{"compound": "interstitial H in amorphous In-Ga-Zn oxide (In:Ga:Zn = 1:4:1)", "system": "174-atom sample no. 6", "method": "DD-PBE0", "remark": "a learned potential made the glass; the activation energy is too high, to judge by measurements", "long-range migration barrier from the deepest site (charge +1) [eV]": 1.38}
{"compound": "H interstitial in amorphous In-Si-O (In:Si = 5:1)", "system": "155-atom model no. 3", "method": "DD-PBE0", "remark": "a learned potential made the glass; the activation energy is too high, to judge by measurements on In-Ga-Zn oxides", "long-range migration barrier from the deepest site (charge +1) [eV]": 1.49}
{"compound": "H interstitial in amorphous SnO₂", "system": "156-atom model no. 1", "method": "HSE06 (relaxed in HSE06)", "remark": "a learned potential made the glass; the activation energy is too high, to judge by measurements on In-Ga-Zn oxides", "long-range migration barrier from the deepest site (charge +1) [eV]": 1.40}
{"compound": "amorphous indium hafnium zinc oxide (In:Hf:Zn = 3:1:2 in atomic ratio) with interstitial hydrogen", "system": "145-atom model no. 6", "method": "DD-PBE0", "remark": "a learned potential made the glass; the activation energy is too high, to judge by measurements on In-Ga-Zn oxides; corrected for the glass's own relaxation", "long-range migration barrier from the deepest site (charge +1) [eV]": 1.70}
{"compound": "interstitial H in amorphous In-Ga-Sn-Zn oxide (In:Ga:Sn:Zn = 2:1:1:2)", "system": "145-atom sample no. 5", "method": "HISS", "remark": "a learned potential made the glass; the activation energy is too high, to judge by measurements on In-Ga-Zn oxides", "long-range migration barrier from the deepest site (charge +1) [eV]": 1.66}
{"compound": "amorphous indium tin zinc oxide (In:Sn:Zn = 1:1:1 in atomic ratio) with interstitial hydrogen", "system": "150-atom model no. 6", "method": "HSE06", "remark": "a learned potential made the glass; the activation energy is too high, to judge by measurements on In-Ga-Zn oxides", "long-range migration barrier from the deepest site (charge +1) [eV]": 1.48}